crystal, system, theory, remark, Zn 2p3/2 binding energy shift relative to the substrate peak [eV], initial-state contribution to the Zn 2p3/2 core-level shift relative to the substrate peak [eV], final-state contribution to the Zn 2p3/2 core-level shift relative to the substrate peak [eV]
bare amorphous InGaZnO₄ substrate, "surface Zn atom (bonded to 3 O, and to N of the adsorbate; 1.6 Å below the adsorbate-free surface's top heavy atom; one of 2 alike) beside intact adsorbed N2H4, coverage 0.86 per nm²", r2SCAN ΔSCF on r2SCAN+rVV10 geometries, "its lab check passed, but had no case like this; one small patch, and a learned potential made the glass", 0.41, 0.29, 0.12